First-principles data

Ca3Pd (space group Pnma, No. 62) by DFT (r2SCAN) -> G-modulus 14 GPa, Young's modulus (Y) 36 GPa
Bi4GeTe7 (space group P-3m1) by r2SCAN+rVV10 -> G-modulus 21 GPa, Young's modulus (Y) 51 GPa
Sr2Pb3O8 (space group C2/m, No. 12) by DFT (r2SCAN) -> G-modulus 35 GPa, Young's modulus (Y) 93 GPa
PdAg2 (space group P-3m1, No. 164) by DFT (r2SCAN) -> G-modulus 40 GPa, Young's modulus (Y) 110 GPa
MgAlO(PO4) (space group P21/c) by r2SCAN+rVV10 -> G-modulus 46 GPa, Young's modulus (Y) 119 GPa
NaCl-type ScSe by DFT (r2SCAN) -> G-modulus 44.6 GPa, Young's modulus (Y) 115 GPa
Fe9O10 (space group P-1) by r2SCAN+U+rVV10 -> G-modulus 70 GPa, Young's modulus (Y) 184 GPa
YCo2GaC (space group Cmcm, No. 63) by DFT (PBEsol) -> G-modulus 73 GPa, Young's modulus (Y) 190 GPa
Hf3NbCo8 (space group R3m) by DFT (r2SCAN) -> G-modulus 87 GPa, Young's modulus (Y) 227 GPa
GaAlSb2 (space group P-4m2) by r2SCAN+rVV10 -> G-modulus 33 GPa, Young's modulus (Y) 84 GPa
K6SrBr8 (space group Fm-3m, No. 225) by DFT (r2SCAN) -> G-modulus 7 GPa, Young's modulus (Y) 19 GPa
Cs2HgSnSe4 (space group I-42m, No. 121) by DFT (r2SCAN) -> G-modulus 10 GPa, Young's modulus (Y) 26 GPa
Ba4FeTaO8 (space group Cmmm, No. 65) by r2SCAN+U -> G-modulus 53 GPa, Young's modulus (Y) 137 GPa
VO(OH)2 (space group C2/c, No. 15) by r2SCAN+U+rVV10 -> G-modulus 49 GPa, Young's modulus (Y) 122 GPa
NbW4 (space group R-3m, No. 166) by r2SCAN+rVV10 -> G-modulus 135.8 GPa, Young's modulus (Y) 353 GPa
MgNi2O4 (space group I41/amd) by DFT (r2SCAN) -> G-modulus 63 GPa, Young's modulus (Y) 170 GPa
RbInTe2 (space group R-3m, No. 166) by r2SCAN+rVV10 -> G-modulus 15 GPa, Young's modulus (Y) 39 GPa
MgZn3Se4 (space group I-42m) by DFT (r2SCAN) -> G-modulus 26 GPa, Young's modulus (Y) 68 GPa
V8Mn2Fe (space group C2/m, No. 12) by DFT (r2SCAN) -> G-modulus 69 GPa, Young's modulus (Y) 175 GPa
Sc4FeAl3 (space group P4/mmm, No. 123) by DFT (r2SCAN) -> G-modulus 37 GPa, Young's modulus (Y) 97 GPa
ZrMn6Sn6 (space group P6/mmm) by DFT (r2SCAN) -> G-modulus 54 GPa, Young's modulus (Y) 128 GPa
CaCdTe2 (space group I-42d) by r2SCAN+rVV10 -> G-modulus 5 GPa, Young's modulus (Y) 15.5 GPa
InTeS (space group P21/c, No. 14) by r2SCAN+rVV10 -> G-modulus 18 GPa, Young's modulus (Y) 45 GPa
H-phase Ti2CS by DFT (r2SCAN) -> G-modulus 140.9 GPa, Young's modulus (Y) 338 GPa [experiment: shear modulus = 128 GPa (hexagonal MAX phase, polycrystal, 298 K, sound velocities), Young's modulus = 292 GPa (hexagonal MAX phase, polycrystal, 298 K, sound velocities)]
Al2Si2O7 (space group C2/c) by DFT (r2SCAN) -> G-modulus 88 GPa, Young's modulus (Y) 220 GPa
KAgF4 (space group I4/mcm, No. 140) by DFT (r2SCAN) -> G-modulus 10 GPa, Young's modulus (Y) 27 GPa
chalcopyrite LiInSe2 (space group I-42d, No. 122) by r2SCAN+rVV10 -> G-modulus 15 GPa, Young's modulus (Y) 39 GPa
Mg7Ga (space group P-6m2, No. 187) by DFT (r2SCAN) -> G-modulus 20 GPa, Young's modulus (Y) 52 GPa
Li4Ni3Sn5O16 (space group P1) by r2SCAN+U -> G-modulus 70 GPa, Young's modulus (Y) 180 GPa
Fe3Zn4 (space group P63/m, No. 176) by DFT (r2SCAN) -> G-modulus 55 GPa, Young's modulus (Y) 144 GPa
MnGa2 (space group P-1, No. 2) by DFT (r2SCAN) -> G-modulus 26 GPa, Young's modulus (Y) 69 GPa
HfAsTe (space group Immm) by r2SCAN+rVV10 -> G-modulus 69 GPa, Young's modulus (Y) 167 GPa